Computed values

BEEF-vdW run on ordered Hf0.5Ti0.5TaO4 (space group #8) finished: density of states within about 0.4 eV of the Fermi level = 0.272 states/eV per atom
r²SCAN+rVV10 run on Ag-In compound Ag5In3 (space group #156) finished: density of states within about 0.4 eV of the Fermi level = 0.313 states/eV per atom
r²SCAN+SOC run on VPd11 (space group Cmmm) finished: density of states within about 0.4 eV of the Fermi level = 1.115 states/eV per atom
OFR2 run on strontium zinc aluminum silicide SrZn2AlSi (space group #107), neutral Si vacancy, calculated in a cell of 25 atoms finished: density of states within about 0.4 eV of the Fermi level = 0.316 states/eV per atom
optPBE-vdW run on Cu3Au-type Pt3Sn finished: density of states within about 0.4 eV of the Fermi level = 0.358 states/eV per atom
DFT (PBEsol) run on chromium hafnium tungsten carbide Cr2Hf2WC5 (space group #166), Mo atom occupying a W lattice site, site fraction 1/4 finished: density of states within about 0.4 eV of the Fermi level = 0.489 states/eV per atom, spin polarisation near the Fermi level = 33.46 %, net spin moment of the cell = 12.45 μB, largest spin moment on one atom = 1.621 μB
DFT (LDA) run on Ti7As2S2 (space group #44), Cl atom occupying a S lattice site, site fraction 1/6 finished: density of states within about 0.4 eV of the Fermi level = 0.679 states/eV per atom
mBEEF run on HfPd5Al (space group P4/mmm) (remark: doubtful) finished: density of states within about 0.4 eV of the Fermi level = 0.208 states/eV per atom
DFT (r2SCAN) run on V-W-Cr compound VWCr2 (space group #123) finished: density of states within about 0.4 eV of the Fermi level = 0.595 states/eV per atom
vdW-DF-C09 run on W3P (space group C2), Te substituting for P, 1 in 8 finished: density of states within about 0.4 eV of the Fermi level = 0.622 states/eV per atom
r²SCAN+rVV10 run on Zr-Fe-Ga compound Zr4FeGa (space group #124), neutral Ga self-interstitial, calculated in a cell of 24 atoms finished: density of states within about 0.4 eV of the Fermi level = 0.994 states/eV per atom
hybrid DFT (HSE06) run on PtNi2Al3 (space group Pmmm), Ga substituting for Al (next to 6 Al, 6 Ni and 2 Pt), 1 in 12 finished: density of states within about 0.4 eV of the Fermi level = 0.299 states/eV per atom